We ran r2SCAN molecular dynamics on one impact of a neutral 25 eV Ar atom on α-quartz SiO2(0001) with 9.7 geminal silanols per nm² (incident along the normal, on a line that passes 1.53 Å from O at the top and 1.77 Å from H 0.1 Å below the top, slab at 0 K) (remark: the total energy wasn't well conserved; one trajectory, not a mean) and found that its greatest recoil energy of any of the slab's Si atoms is 1.75 eV, its greatest recoil energy of any of the slab's O atoms is 7.10 eV and its greatest recoil energy of any of the slab's H atoms is 1.09 eV.

When the reaction C3H8(g) → CH(CH3)2* + H* (dissociative adsorption; CH(CH3)2 goes to the Al atom and H to the N atom) at two bonded surface atoms (bare Al and bare N) on adsorbate-free AlN(11-20) (calculated in a cell of 1.07 square nanometers) is calculated with HSE06-D3(BJ)//r2SCAN+rVV10 (remark: its k-points omit Γ, so the gap may be too wide), the calculated gap of the thin slab with its surface states (before the step) is 4.75 eV, the highest occupied level of the slab (before the step, relative to vacuum) is -6.55 eV, the lowest unoccupied level of the slab (before the step, relative to vacuum) is -1.80 eV, the calculated gap of the thin slab with its surface states (at the transition state) is 4.30 eV and the calculated gap of the thin slab with its surface states (with the products adsorbed) is 3.93 eV.

We ran DD-PBE0 on HSE06 geometries on the fluorine-silicon pair (FO–SiHf) in polar orthorhombic hafnium oxide (Pca21, orthorhombic) (charge 0, spin 1/2, on the O site with 3 Hf at a mean 2.10 Å, about C1 symmetry, nucleus: O with 1 Si at 1.72 Å and 3 Hf at 2.27 to 2.33 Å, 1.72 Å from the atom with the most spin) (remark: this charge is never the stable one; the electron may be partly the host's own) and found that its isotropic ¹⁷O hyperfine coupling a is -58.0 MHz, its axial ¹⁷O hyperfine coupling b (A∥ = a + 2b) is -8.08 MHz, its quadrupole coupling eQVzz/h of ¹⁷O is -2.95 MHz and its net spin on the atom (in its Voronoi cell) is 0.053 electrons.

We ran LC-ωPBE-D3(BJ)/SMD//B3LYP-D4 with no outer waters on Br⁻ coordination to aqueous [Mn(H2O)6]²⁺ forming [MnBr(H2O)5]⁺ and releasing H2O (remark: the same calculation in ωB97M-V/SMD missed its lab check; the method's mean absolute error on like measurements is 10.4 log units) and found that its log10 of the binding constant at 25 °C is 7.1.

We ran r2SCAN-D4//ωB97X-D3(BJ) (ωB97X-V for some structures) on the oxidative addition reaction Ru(C6H6) + HF → RuH(C6H6)F in the gas phase (remark: the same calculation in ωB97M-V missed its lab check on transition metals' reaction enthalpies) and found that its reaction enthalpy at 298 K is -193.8 kJ/mol.

When the reaction Al(CF3COO)2* + F* → AlF(CF3COO)2(g) at the added Al atom (originally bonded to 5 F) on defective α-AlF3(01-12) surface with one AlF3 added as an ad-unit (simulation cell with a 1.92 nm² cross-section parallel to the surface) is calculated with RPBE//r2SCAN+rVV10 (remark: not checked against measurements), the desorption energy of the etch product is 1.68 eV.

When an O atom (bonded to 3 Ga at 1.81 to 1.86 Å) in Ga2O3 in the amorphous phase (pristine structure from quench run 7) is calculated with HSE06 on r2SCAN geometries (remark: such values missed their lab check; a learned potential made the glass), the quadrupole coupling C_Q of ¹⁷O is 5.53 MHz.

We ran PBEsol on rescaled r2SCAN geometries (VASP) on interstitial lithium at a coherent (111) twin boundary in cubic silicon (Fd-3m, cubic) (q = +1, with respect to the lowest-energy site in the bulk) (remark: not checked against measurements) and found that its site energy (0.0 Å from the fault's middle, beside 6 Si) is -0.140 eV.

When an O atom (bonded to 2 In and 2 Zn; 2.91 Å from the defect) at an O vacancy holding one H (charge +1; as H on metal; the missing O was bonded to 3 In and 1 Zn; nearest metals Zn at 1.8 Å, In at 2.2 Å, In at 2.3 Å, In at 2.8 Å and In at 2.9 Å) in a-InZnO (In:Zn = 1:1) is calculated with LAK on r2SCAN geometries (remark: such values missed their lab check; a learned potential made the glass; the sign means little, as η is near 1), the quadrupole coupling C_Q of ¹⁷O is 3.13 MHz.

When O on P's site at the In core of the 90° Shockley partial in InP (F-43m) (Burgers vector 1/6⟨112⟩, line along ⟨110⟩, glide plane (111), core structure: glide set, with the double-period reconstruction, one defect per 16.7 Å of line) is calculated with HSE06 on r2SCAN geometries (remark: the same calculation in r2SCAN missed its lab check in Si; includes the potential of a charged line, which depends on the cell), the binding energy to the dislocation (positive if they attract, Fermi level 0.82 eV above the valence band) is 1.02 eV and the binding energy to the dislocation (positive if they attract, Fermi level 1.35 eV above the valence band) is 0.81 eV.

We ran DFT-HSE06 on lanthanum-site nickel (NiLa) in hexagonal lanthanum oxide (charge -1, spin 1, about C3v symmetry, nucleus: O with 1 Ni at 2.03 Å and 3 La at 2.41 to 2.48 Å, 2.03 Å from the atom with the most spin, mean of 3 alike) and found that its net p spin on the atom (in its PAW sphere) is 0.033 electrons.

We ran optB88-vdW//rev-vdW-DF2 on the reaction CH3* → CH2* + H* on Si-terminated tetragonal MoSi2(112) precovered with 6.5 CH3 per nm² (1.24 nm² of surface per periodic cell) (remark: the same calculation in rev-vdW-DF2 missed its lab check on clean surfaces' barriers; the layer has a lower arrangement that the search missed; the surface itself rearranges; the layer rearranges into a higher form than its reference, and a lower one may exist; may include a further rebuilding of the surface) and found that its energy of the transition state less that on the clean surface, both relative to the gas is 0.35 eV.

When the reaction Hf(THF)* + 4 F* → Hf vacancy + HfF4(THF)(g) at a top Hf atom (originally bonded to 6 F; already out on the surface, 6.3 Å from its lattice site) on fluorinated monoclinic HfO2(-111), with 18.3 F per nm² (in a rebuilt form of the surface, 1.31 nm² cell) is calculated with rev-vdW-DF2//r2SCAN+rVV10 (remark: not checked against measurements; a state may be metastable; the surface has many rebuilt forms, and lower ones may exist; the surface is metastable, as it has a lower form), the desorption energy of the etch product is 2.47 eV.

We ran LDA + Kubo-Greenwood on PBEsol geometries on random substitution of titanium by magnesium in orthorhombic titanium disilicide (Fddd, orthorhombic) (11.9 defects per 100 lattice sites, i.e. 36% of the Ti sublattice, static lattice, directionally averaged) and found that its residual resistivity is 108 μΩ cm and its residual resistivity per defect concentration is 9.1 μΩ cm per % of sites.

We ran G0W0@ωB97X-D3(BJ)//ωB97X-D3(BJ) on gaseous RuH4 (name: ruthenium tetrahydride) (remark: not checked against measurements) and found that its binding energy of occupied level 1 (counted from the highest, with levels of like energy grouped) is 8.8 eV, its binding energy of occupied level 2 (counted from the highest, with levels of like energy grouped) is 10.7 eV, its binding energy of occupied level 3 (counted from the highest, with levels of like energy grouped) is 11.9 eV and its binding energy of occupied level 4 (counted from the highest, with levels of like energy grouped) is 12.8 eV.

When an interstitial H atom near the interface of a HfSiO4 layer on Si(001) (3.7 Å deep in the Si from interface 1, upper Si(001) surface facing HfSiO4, bonds to 2 Si at charge +1 vs. 1 Si at charge -1) is calculated with DFT-r2SCAN (remark: one site in one model; shallow levels aren't counted; its depth differs with its charge), the stable charge with the Fermi level at the VBM of Si is 1 e and the stable charge with the Fermi level at the CBM of Si is -1 e.

We ran DFT (LDA) on HfO2 with the monoclinic P21/c structure, Gd acceptors on 6.25% of the cation sublattice, O-site vacancies (1.56%) providing charge compensation (+2% biaxial strain relative to the polar phase's (111) plane, lowest-energy orientation for this phase, one Hf30Gd2O63 SQS cell) (remark: not checked against measurements) and found that its energy relative to the polar Pca21 film is -0.5 meV per formula unit.

When a Mo atom (in Cl4Mo; bonded to 4 Cl, and to 2 Ag of the surface) of the adsorbed product of the step MoCl5 → MoCl4* + Cl* on bare Ag(111) slab (adsorbed at an areal density of 0.87/nm²) is calculated with RPBE ΔSCF on r2SCAN+rVV10 geometries (remark: not checked against measurements; may be in another magnetic state; the product may have lower forms; less sure for a transition metal in a compound), the core-level Mo 3d5/2 binding-energy shift (relative to Mo bonded to 6 C in gaseous hexacarbonylmolybdenum, after adding the adsorbate-free surface's work function) is -3.44 eV.

We ran PBEsol ΔSCF on r2SCAN+rVV10 geometries on a C atom (in C6H14N; bonded to 3 H and C; one of 4 alike) of the adsorbed product of the step SiH3(NiPr2) → SiH3* + NiPr2* on bare TiN(100) (coverage 0.86 per nm²) (remark: not checked against measurements; the product may have lower forms; the hole is probably overscreened in this small cell) and found that its core-level C 1s binding-energy shift (relative to C bonded to 3 H and C in gaseous SiH3(NiPr2), after adding the adsorbate-free surface's work function) is -2.23 eV.

We ran one-shot HSE06 on r2SCAN+rVV10 orbitals and geometries on the 6-cation-layer unsupported (101) slab of anatase TiO2 (space group I41/amd) ((2×1) surface supercell, unpassivated, 2 Sm_Ti + 1 V_O per 39 Å², dopants in the central layers) (remark: not checked against measurements; the k-mesh can miss a band edge; 4f levels left out) and found that its ionisation energy (face with the higher vacuum level) is 8.41 eV and its ionisation energy (face with the lower vacuum level) is 8.07 eV.

We ran TASK on an O vacancy with added Cl near the interface of SiO2 on the polar faces of GaN (interface 1, GaN (0001) (Ga face)/amorphous SiO2, d = 0.7 Å into the SiO2) (remark: one site in one model; includes a wider rearrangement of the stack; the same calculation in HSE06 missed its lab check) and found that its transition level above valence band of GaN (+1/-1) is 2.40 eV.

We ran DFT-r2SCAN on Ti diffusion along the Σ5 (001) twist grain boundary in bcc Mo (remark: this method missed its lab check) and found that its migration barrier of the pair of substitutional Ti and a vacancy on Mo sites (along [310]) is 1.24 eV, its migration barrier of the pair of substitutional Ti and a vacancy on Mo sites (along [-130]) is 1.24 eV, its migration barrier of the Ti interstitial or interstitialcy (along [310]) is 1.32 eV and its migration barrier of the Ti interstitial or interstitialcy (along [-130]) is 1.32 eV.

When the reaction of Si(CH3)3(NH2) with NH3 to form Si(CH3)2(NH2)2 and CH4 in the gas phase is calculated with ωB97M-V//ωB97X-D3(BJ), the Eckart tunneling factor at the highest transition state (100 °C) is 1.9, the Eckart tunneling factor at the highest transition state (200 °C) is 1.5, the Eckart tunneling factor at the highest transition state (300 °C) is 1.3 and the Eckart tunneling factor at the highest transition state (400 °C) is 1.2.

When a vacancy of B next to interstitial H in BN (F-43m) (charge +1, spin 3/2, about C3v symmetry, nucleus: N with 3 B at 1.53 Å, with the most spin, mean of 3 alike) is calculated with DD-PBE0 on HSE06 geometries (remark: a state with opposed spins is lower; not HSE06's ground state), the isotropic ¹⁴N hyperfine coupling a is 11.6 MHz, the axial ¹⁴N hyperfine coupling b (A∥ = a + 2b) is 12.2 MHz, the quadrupole coupling eQVzz/h of ¹⁴N is 3.30 MHz and the net spin on the atom (in its Voronoi cell) is 0.684 electrons.

We ran DFT-r2SCAN on one additional B atom incorporated in an amorphous Ti42Si8N50 matrix (in one cell, at the most stable site, with nearby atoms Si 1.91, Si 1.98, Ti 2.16, Ti 2.28, Ti 2.34, Ti 2.35 Å away) (remark: a learned potential made the glass) and found that its vibrational frequency of B in the fixed host (lowest of three modes) is 497 cm⁻¹, its vibrational frequency of B in the fixed host (middle of three modes) is 651 cm⁻¹ and its vibrational frequency of B in the fixed host (highest of three modes) is 800 cm⁻¹.

When Al/V co-substituted Pca2₁ ZrO2 (Al on 3.12% of cation sites, V on 3.12% of cation sites) (zero stress, one Zr30AlVO64 SQS supercell, coherent switching path through the t-phase) is calculated with DFT-r2SCAN (remark: not checked against measurements), the switching barrier is 18.6 meV per formula unit, the energy of the reversed state relative to the start, with the dopants left in place is 3.2 meV per formula unit and the spontaneous polarization (half the charge switched along c) is 43.1 μC/cm².

We ran HISS on aluminum-site silicon (SiAl) in α-alumina (R-3c, rhombohedral) (spin magnetic moments of 1 and 0 μB in charge states 0 and -1, respectively, metastable in charge state -1) (remark: one charge is never the lowest (negative U); such barriers missed their lab check, and real ones can be far lower) and found that its classical capture barrier from the configuration-coordinate curves (electron capture at charge 0) is 0.00 eV and its Marcus capture barrier (electron capture at charge 0) is 0.01 eV.

When the cleavage of the Si–N bond in the cluster model Si(SiH3)3–NHSiH3 of silicon-rich nitride by the anion HF2⁻ in water (associative pathway, 3 additional explicit waters, etchant concentration 1 mol/L) is calculated with r2SCAN-D4/SMD//B3LYP-D4 (remark: this method missed its lab check), the Gibbs energy of the reactant complex relative to the separated reactants (25 °C) is 24.5 kJ/mol, the Gibbs energy of the first transition state relative to the separated reactants (Si-F forms and H transfer, 25 °C) is 45.8 kJ/mol, the Gibbs energy of the intermediate relative to the separated reactants (adduct, 25 °C) is 8.4 kJ/mol and the Gibbs energy of the product complex relative to the separated reactants (25 °C) is -9.8 kJ/mol.

We ran HSE06 on r2SCAN geometries on an O atom (bonded to 2 In and 2 Zn; 3.15 Å from the defect) at an O vacancy (charge 0; the missing O was bonded to 3 In and 1 Zn; nearest metals In at 1.8 Å, In at 2.0 Å, Zn at 2.5 Å, In at 2.7 Å and In at 3.5 Å) in a-InZnO (In:Zn = 1:3) (remark: such values missed their lab check; a learned potential made the glass; it may ionize in a larger cell) and found that its quadrupole coupling C_Q of ¹⁷O is 2.68 MHz.

We ran ωB97X-D3(BJ) on the product adduct in the gas-phase ligand-exchange reaction of HfH3F with SiH4 to give HfH4 and SiH3F (singlet state) and found that its Si-F distance (bond that the reaction forms) is 1.62 Å and its Si-F Mayer bond order (bond that the reaction forms) is 1.08.

We ran r2SCAN-D4/SMD//B3LYP-D4 on the cleavage of the Si–Cl bond in SiH3-Cl by aqueous HF (associative pathway, 3 additional explicit waters, etchant concentration 1 mol/L) (remark: this method missed its lab check; no saddle was found, so a constrained structure stands in for it) and found that its Gibbs energy of the second transition state relative to the separated reactants (Si-Cl breaks, 25 °C) is 9.7 kJ/mol.

When a C atom (bonded to 3 H and O) of intact adsorbed SiMe3(OMe) on pristine p(2×2)-reconstructed Ge(100) with buckled dimers (adsorbed at an areal density of 0.78/nm²) is calculated with HSE06 ΔSCF on r2SCAN+rVV10 geometries (remark: its lab check passed, but had no case like this), the core-level C 1s binding energy (from the vacuum level of the adsorbate-free surface, calibrated to one measured line) is 291.53 eV.